Calculated properties

According to r²SCAN, TiPt2 in Immm has a mass per unit volume of 15.90 g/cm3, an energy relative to competing phases of 43 meV per atom, a crystal binding energy relative to isolated atoms of 6.29 eV atom⁻¹ and a density of states at the Fermi level of 0.57 per eV per atom.
At the r²SCAN+U level, KLi3U4O12 in Im-3 shows a mass per unit volume of 7.46 g/cm3.